DFT results

LDA predicts that a neutral Sn vacancy in SnSi7 [R3] (32-atom cell) has a maximum site-projected spin moment of 0.000 μB.
r2SCAN predicts that a neutral Sr vacancy in cubic SrTiO3 [Pm-3m] (35-atom cell) has a maximum site-projected spin moment of 0.111 μB.
HSE03 gives VWNb2O8 [Cmm2] (remark: not the ground state) a maximum site-projected spin moment of 1.482 μB.
PBEsol gives a neutral Cl antisite on the Pt site in Cs₂PtCl₃F₃ [Fmm2] (36-atom cell) (remark: doubtful: the cell's symmetry or starting geometry may have kept it from a lower structure) a maximum site-projected spin moment of 0.315 μB.
r2SCAN gives the point defect N_Br (q = 0) in ZnN4H8Br2 [C2/m] (supercell size: 30 atoms) (remark: doubtful) a maximum site-projected spin moment of 1.242 μB.
r2SCAN gives TiNbO4 [P4/mmm] a maximum site-projected spin moment of 0.505 μB.
r2SCAN predicts that a neutral H interstitial in L11 NiCu [R-3m] (32-atom cell) has a maximum site-projected spin moment of 0.334 μB.
PBEsol predicts that a (100) slab of beta-cesium chromium trichloride (6.2-Å-thick slab) (remark: not the ground state) has a maximum site-projected spin moment of 3.309 μB.